Task: estimate the DFT-LDA result for vacancy-ordered double perovskite Rb2SnBr6 [Fm-3m].
Answer: calculated minimum direct energy gap 1.071 eV